{"formula": "MnNi3Se4", "sg": "P-43m", "case": "As substituting for Se, 1 in 16", "xc": "GAM", "substitutional energy [eV]": 0.43}
{"formula": "ZrS", "sg": "P4/nmm", "case": "W substituting for Zr, 1 in 16", "xc": "DFT-HSE06", "remark": "doubtful: it includes the strain energy of another functional's geometry", "substitutional energy [eV]": 3.39}